Simulation summary

Compound; Symmetry; Case; Functional; Remark; ΔEf [eV]
Si5Ge4Sn; C2; neutral Sn-on-Si antisite (next to 1 Ge, 2 Si and 1 Sn), 40-atom cell, from the pure elements; hybrid DFT (HSE06); doubtful: it includes the strain energy of another functional's geometry; 0.38